{"formula": "orthorhombic TiNbMo14", "sg": "Cmmm", "case": "neutral Nb-on-Mo antisite defect (NbMo) (site 1 of 6), 32-atom supercell, referenced to the pure elements", "xc": "r2SCAN+D3(BJ)", "formation energy [eV]": -0.27}
{"formula": "WCo4NiSi9", "sg": "R3m", "case": "neutral Si vacancy (site 2 of 9), 45-atom cell, from the pure elements", "xc": "PET-OMat-S (machine-learned potential)", "formation energy [eV]": 1.94}
{"formula": "tetragonal Cd2HgTe3", "sg": "P-4m2", "case": "neutral Te-on-Hg antisite defect (TeHg), 24-atom supercell, referenced to the pure elements", "xc": "DFT-r2SCAN", "formation energy [eV]": 1.56}
{"formula": "tetragonal BaTiN2", "sg": "P4/nmm", "case": "neutral N monovacancy (VN) (4-fold site), 32-atom supercell, referenced to the pure elements", "xc": "DFT-PBEsol", "formation energy [eV]": 2.82}
{"formula": "RhPd3", "sg": "Pm-3m", "case": "neutral Pd vacancy, 32-atom cell, Rh-rich", "xc": "DFT-PBEsol", "formation energy [eV]": 1.63}
{"formula": "HfRhGe", "sg": "P31m", "case": "neutral Ge vacancy (next to 3 Hf and 6 Rh), 27-atom cell, from the pure elements", "xc": "DFT-HSE06", "remark": "doubtful: it includes the strain energy of another functional's geometry", "formation energy [eV]": 1.89}
{"formula": "tetragonal SrCaTe4", "sg": "P4/nbm", "case": "neutral Sr monovacancy (VSr), 24-atom supercell, referenced to the pure elements", "xc": "DFT-r2SCAN", "formation energy [eV]": 4.73}
{"formula": "triclinic InAlPAs", "sg": "P1", "case": "neutral Al monovacancy (VAl) (next to 3 As and 1 P), 32-atom supercell, referenced to the pure elements", "xc": "DFT-PBEsol", "formation energy [eV]": 3.87}
{"formula": "Ca3YIn12", "sg": "P4/mmm", "case": "neutral In vacancy (site 2 of 5), 32-atom cell, from the pure elements", "xc": "DFT-r2SCAN", "formation energy [eV]": 0.96}
{"formula": "orthorhombic Zn3In2Ge3N8", "sg": "Cmm2", "case": "neutral Zn monovacancy (VZn) (2-fold site), 32-atom supercell, referenced to the pure elements", "xc": "DFT-HSE06", "remark": "doubtful: it includes the strain energy of another functional's geometry", "formation energy [eV]": 2.62}
{"formula": "tetragonal NbCo2Al3", "sg": "P4/mmm", "case": "neutral Al monovacancy (VAl) (4-fold site), 24-atom supercell, referenced to the pure elements", "xc": "MACE-MPA-0 (machine-learned potential)", "formation energy [eV]": 2.93}
{"formula": "tetragonal La2Ir4CuGa3", "sg": "P-4m2", "case": "neutral Cu self-interstitial (Cu(i)), 30-atom supercell, referenced to the pure elements", "xc": "SG4", "remark": "doubtful: it includes the strain energy of another functional's geometry", "formation energy [eV]": 1.11}
{"formula": "tetragonal CaZnSi2N4", "sg": "I-4", "case": "neutral Ca monovacancy (VCa), 40-atom supercell, referenced to the pure elements", "xc": "BLYP+D3", "remark": "doubtful: it includes the strain energy of another functional's geometry", "formation energy [eV]": 6.76}
{"formula": "tetragonal La2IrRhP2O2", "sg": "P-4m2", "case": "neutral O monovacancy (VO) (site 2 of 2), 32-atom supercell, referenced to the pure elements", "xc": "optB88-vdW", "remark": "doubtful: it includes the strain energy of another functional's geometry", "formation energy [eV]": 5.65}
{"formula": "tetragonal MgScPd6", "sg": "P4/mmm", "case": "neutral Mg-on-Pd antisite defect (MgPd) (next to 8 Pd and 4 Sc), 32-atom supercell, referenced to the pure elements", "xc": "BEEF-vdW", "remark": "doubtful: it includes the strain energy of another functional's geometry", "formation energy [eV]": -0.43}
{"formula": "RbKAuSb", "sg": "P21/m", "case": "neutral Au-on-K antisite, 32-atom cell, from the pure elements", "xc": "DFT-PBEsol", "formation energy [eV]": 0.90}
{"formula": "ZnV2O4", "sg": "R3m", "case": "neutral O vacancy (site 2 of 4), 28-atom cell, from the pure elements", "xc": "DFT-HSE06", "remark": "doubtful: it includes the strain energy of another functional's geometry", "formation energy [eV]": 5.71}
{"formula": "orthorhombic Sc4As3S", "sg": "Cmmm", "case": "neutral As self-interstitial (As(i)), 32-atom supercell, referenced to the pure elements", "xc": "OFR2", "remark": "doubtful: it includes the strain energy of another functional's geometry", "formation energy [eV]": 3.47}
{"formula": "AgAl", "sg": "C2/m", "case": "neutral O interstitial, 24-atom cell, Ag-rich", "xc": "DFT-PBEsol", "formation energy [eV]": -3.56}
{"formula": "monoclinic In2GaAl5N8", "sg": "Cm", "case": "neutral Ga self-interstitial (Ga(i)), 32-atom supercell, referenced to the pure elements", "xc": "DFT (LDA)", "remark": "doubtful: it includes the strain energy of another functional's geometry", "formation energy [eV]": 6.89}
{"formula": "tetragonal Ga4P3Sb", "sg": "I-42m", "case": "neutral Sb monovacancy (VSb), 32-atom supercell, referenced to the pure elements", "xc": "MS0", "remark": "doubtful: it includes the strain energy of another functional's geometry", "formation energy [eV]": 3.23}
{"formula": "orthorhombic YIrSi", "sg": "Pnma", "case": "neutral Si monovacancy (VSi), 24-atom supercell, referenced to the pure elements", "xc": "DFT-HSE06", "remark": "doubtful: it includes the strain energy of another functional's geometry", "formation energy [eV]": 3.11}
{"formula": "monoclinic MnAuO3", "sg": "P2_1/m", "case": "neutral O monovacancy (VO) (next to 1 Au and 2 Mn), 30-atom supercell, referenced to the pure elements", "xc": "DFT-r2SCAN", "remark": "not the ground state", "formation energy [eV]": 2.70}
{"formula": "monoclinic Pb3Zn2S5", "sg": "Cm", "case": "neutral S monovacancy (VS) (site 1 of 5), 30-atom supercell, referenced to the pure elements", "xc": "r2SCAN+SOC", "remark": "doubtful: it includes the strain energy of another functional's geometry", "formation energy [eV]": 3.57}